DFT results

Al4Se3SCl4 [P1] by vdW-DF-cx (remark: doubtful: it includes the strain energy of another functional's geometry) → AlSCl–AlSeCl mixing energy (C2/m endmembers as reference) 1.689 meV per atom